DFT results

Q: What does r2SCAN+rVV10 give for a surface O atom (bonded to Ti, and to Mo of the adsorbate; 1.1 Å above the adsorbate-free surface's top heavy atom) beside the adsorbed product of the step MoO2Cl* → MoO2* + Cl* (earlier: MoO2Cl2 dissociates at its bond to Cl) on bare TiO2 anatase (101) surface (coverage 0.86 per nm²) (remark: the product may have lower forms)?
A: The r(O-Ti) is 2.02 Å and the O–Mo bond length to the adsorbate is 1.79 Å.

Task: estimate the r2SCAN+rVV10 result for an O atom (bonded to Ti of the surface) of reacted N2O (split into N2 (with no bond to the surface) and O (on Ti)) on TiN(111), with a full layer of O in the places of the next N, and H on one O in three (coverage 1.08 per nm²) (remark: an idealized termination; other products may be lower).
Answer: d(O–Ti_surf) 1.63 Å and perpendicular height above the outermost heavy atom of the adsorbate-free substrate 2.3 Å